Simulation summary

formula	symmetry	method	remark	ΔEf [eV per atom]
Sr2CuPdAl6	Amm2	SCAN+rVV10	-	-0.47
Ta4VC2N3	P3m1	rSCAN	-	-0.94
InPdTi₆	Pm-3	PET-MAD-S 1.6 (machine-learned potential)	-	-0.25
Co₅Rh₄Ru	P4/mmm	r²SCAN+rVV10	-	0.03
InLiGeF₆	P312	DFT-PBEsol	-	-2.45
CdZnP₄	Pc	DFT (LDA)	doubtful: it includes the strain energy of another functional's geometry	-0.16
AuLa₂Ca	R-3m	optB88-vdW	doubtful: it includes the strain energy of another functional's geometry	-0.29
InGeTe₃	R-3	r²SCAN+D3(BJ)	-	-0.27